DFT results

amorphous In-Zn oxide (In:Zn = 1:3), Zn atom (neighbours O at 1.92, 1.94 and 1.94 Å; H at 1.64 Å; nearest metal Zn at 2.68 Å; 1.64 Å from the defect) at an O vacancy holding one H (charge -1; as H on metal; the missing O was bonded to 1 In and 3 Zn; nearest metals Zn at 1.5 Å, Zn at 1.8 Å, In at 2.0 Å, Zn at 2.5 Å and Zn at 3.1 Å) by r2SCAN meta-GGA (remark: not checked against measurements; a learned potential made the glass; it may ionize in a larger cell; metals trap two of the electrons, and in HSE06 such forms are almost never as stable as charge +1; without the cell's charged background, about 0.2 eV higher per unit of positive charge; with the core hole its sign may differ) → initial-state Zn 1s core-level binding energy shift relative to the Zn average in the defect-free film 0.46 eV, initial-state ΔBE(Zn 1s) vs. the same atom without the defect 0.77 eV
gas-phase dissociative ionization e⁻ + GeH(vinyl) → GeH⁺ + C2H3 + 2 e⁻ by r2SCAN-D4//ωB97X-D3(BJ) (remark: not checked against measurements) → minimum energy thermochemically required for the reaction at 0 K 10.97 eV
an adatom of Li on free-standing monolayer InSe by HSE06 hybrid DFT (remark: a shallow level, mostly set by the cell's size; depends on the cell's size; such values missed their lab check) → (+/0) thermodynamic transition level above the valence band edge 1.89 eV, (+/0) thermodynamic transition level below the conduction band edge 0.38 eV, (+1/0) charge transition level relative to the vacuum level -4.54 eV
Mo(110), with half a layer of O in threefold hollows (2×1), surface Mo atom (bonded to O and 10 Mo, and to F of the adsorbate; 1.1 Å below the adsorbate-free surface's top heavy atom; one of 4 alike) beside reacted MoF6 (split into F4Mo (on Mo and O) and 2 × F (on Mo)), coverage 0.89 per nm² by r2SCAN ΔSCF on r2SCAN+rVV10 geometries (remark: its lab check passed, but had no case like this; other products may be lower) → BE(Mo 3d5/2) relative to the Fermi edge with single-line experimental calibration 228.10 eV, XPS chemical shift of Mo 3d5/2 from the substrate component 0.20 eV, ΔBE_initial(Mo 3d5/2) vs. substrate peak 0.37 eV, screening component of the substrate-referenced molybdenum 3d5/2 binding-energy shift -0.17 eV
monoclinic ZrO₂ (P21/c), ε_xx = ε_yy = +3% referred to the polar phase's (111) plane, this phase's own lowest-energy orientation by r2SCAN+rVV10 (remark: not checked against measurements) → total energy difference with respect to the Pca2_1 ferroelectric film -46.4 meV per formula unit
a-InGaZnO (In:Ga:Zn = 2:3:1) with one O atom replaced by F, at an O site with original In–O bond lengths of 2.05, 2.08 and 2.11 Å by HISS (remark: a learned potential made the glass; not checked against measurements; one site in one model) → energy of the oxygen vacancy filling reaction with half a molecule of F₂ (defect charge 0 unfilled and +1 filled, Fermi level at the conduction band minimum, negative if favoured) -4.39 eV, energy of the oxygen vacancy filling reaction with half a molecule of F₂ (defect charge +2 unfilled and +1 filled, Fermi level at the conduction band minimum, negative if favoured) -5.02 eV
amorphous indium gallium zinc oxide (In:Ga:Zn = 2:1:1 in atomic ratio) with interstitial hydrogen, site average, E_F at the conduction-band edge, referenced to ½H₂ by HSE06 hybrid DFT (remark: a learned potential made the glass; not checked against measurements) → E_f (q = +1) -0.81 eV, q = -1 formation energy (hydride-only data for q = -1) 1.26 eV
pre-reaction complex of the gas-phase reaction Al(CH₃)₃ + SiCl(OSiH₃)₃ → Al(CH₃)₂Cl + Si(CH₃)(OSiH₃)₃, singlet; second reactant: a molecular model of a chloride; surface modeled: silica by PW6B95-D3(BJ)//ωB97X-D3(BJ) (remark: not checked against measurements) → enthalpy at 298 K with respect to the infinitely separated reactants -59.2 kJ mol⁻¹
glassy InGaZnO₄, In atom (bonded to 6 O; 2.54 Å from the defect) at interstitial H (charge +1; as a hydroxyl; nearest metals In at 2.5 Å, In at 2.7 Å, Ga at 2.7 Å, Ga at 2.9 Å and In at 3.1 Å) by r2SCAN meta-GGA (remark: not checked against measurements; a learned potential made the glass; without the cell's charged background, about 0.2 eV higher per unit of positive charge; with the core hole its sign may differ) → initial-state In 1s core-level binding energy shift relative to the In average in the defect-free film -0.03 eV, initial-state ΔBE(In 1s) vs. the same atom without the defect 0.27 eV
gas-phase ion-pair dissociation e⁻ + SnS₂ → SnS⁺ + S⁻ + e⁻ by r2SCAN-D4//ωB97X-D3(BJ) (remark: not checked against measurements) → minimum energy thermochemically required for the reaction at 0 K 9.57 eV
gaseous In(SH)2⁻, singlet, anion of: bis(sulfanyl)indium by ωB97X-D3(BJ) → indium–sulfur distance (centre to ligand) 2.566 Å, θ_S-In-S 92 °
GeCl₄ on amorphous SiO₂ with 4.1 OH/nm², molecularly adsorbed at 0.69 per nm² by ωB97M-V//r2SCAN+rVV10 (remark: the same calculation in r2SCAN+rVV10 missed its lab check; one small patch, and a learned potential made the glass; the surface is metastable, as it has a lower form) → adsorption energy (negative if bound) -0.67 eV
gaseous SO2, name: sulfur dioxide by ωB97M-V without VV10//ωB97X-D3(BJ) (remark: not checked against measurements) → orientationally averaged static electronic polarizability 3.74 Å^3
O₃ adsorbed on an amorphous Al₂O₃ surface carrying 7.2 F per nm², molecularly adsorbed at 0.90 per nm² by r2SCAN+rVV10 (remark: not checked against measurements; the gap nearly closes, so it's sensitive to the cell and method; one small patch, and a learned potential made the glass; the surface is metastable, as it has a lower form) → adsorption energy (negative if bound) -0.79 eV
the gas-phase reaction Si(OCH3)3(CH2CH2CH3) + SiF(OSiH3)3 → SiF(OCH3)2(CH2CH2CH3) + Si(OCH3)(OSiH3)3, second reactant: a molecular model of a fluoride; surface modeled: silica by PW6B95-D3(BJ)//ωB97X-D3(BJ) (remark: not checked against measurements) → molar reaction enthalpy Δ_rH at T = 298 K -7.4 kJ mol⁻¹
the reaction Al(C2H5)2* + IrCl(CO)3* → Al(C2H5)2Cl* + Ir(CO)3* on Al/Ir-terminated IrAl(110) by optB88-vdW//rev-vdW-DF2 (remark: this method puts whole depositions too far uphill) → reaction energy at infinite separation of the adsorbed species -0.90 eV